Calculated properties

Calculations on ReNCl<sub>2</sub>F<sub>3</sub> (P-1) with DFT (r2SCAN) yield an energy of formation of -1.43 eV per atom.
When InAs (F-43m) is measured, the formation enthalpy is -58.6 kJ/mol (298 K). Calculations on B2 indium arsenide with DFT (PBE) yield an energy of formation of 0.18 eV per atom.
With DFT (r2SCAN), we obtain for BaSrCa2 (P4/mmm) an energy of formation of 0.03 eV per atom.
With r²SCAN+D4, we obtain for Bi2AlTe2BrCl4 (C2/c) an energy of formation of -1.11 eV per atom.
With r²SCAN+U, we obtain for BiFeO<sub>3</sub> (bismuth ferrite) (R-3) an energy of formation of -1.47 eV per atom.
With r²SCAN+rVV10, we obtain for the potassium copper selenide K<sub>3</sub>Cu<sub>8</sub>Se<sub>8</sub> (P4/mmm) an energy of formation of -0.53 eV per atom.
Calculations on Sc<sub>3</sub>TiCo<sub>2</sub> intermetallic (Fd-3m) with DFT (r2SCAN) yield an energy of formation of -0.20 eV per atom.
With DFT (r2SCAN), we obtain for MgWRh6 (Fm-3m) an energy of formation of -0.27 eV per atom.